Within SCAN, CaB3O3(OH)5·4H2O (space group No. 14) (remark: it relaxed far from the starting structure) is found to have a stiffness matrix element C33 of 51.6 GPa, a stiffness matrix element C44 of 26.5 GPa and a stiffness matrix element C66 of 15.6 GPa.